Computed values

Crystal, System, Functional, Remark, Transition-state energy relative to the gas-phase reactant [eV]
reaction HCOOH* → COOH* + H* on Ru(0001) precovered with 0.6 p-cymene per nm², "1.59 nm² cell, cymene: p-cymene", r²SCAN+rVV10//rev-vdW-DF2, the same calculation in rev-vdW-DF2 missed its lab check on clean surfaces' barriers; any barrier to entering the layer is left out, -0.84